Simulation summary

[HSE] interstitial C near the interface of SiO2 on 4H-SiC(1-100), 1.1 Å into the amorphous SiO2 from interface 1, bonded to 1 C + 1 O at charge +2, bonded to 1 O at charge -2 (remark: one site in one model; one charge is only metastable; includes a wider rearrangement of the stack; its rebonding leaves an atom further out short of a bond; this method missed its lab check): +2/+1 CTL referenced to the 4H-SiC VBM = -0.19 eV, E_CBM − ε(+2/+1) in 4H-SiC = 3.32 eV, (+2/+1) charge transition level above the VBM of amorphous SiO₂ = 1.99 eV, EC − Et (+2/+1, a-SiO₂) = 5.48 eV, -1/-2 CTL referenced to the 4H-SiC VBM = 3.47 eV, E_CBM − ε(-1/-2) in 4H-SiC = -0.34 eV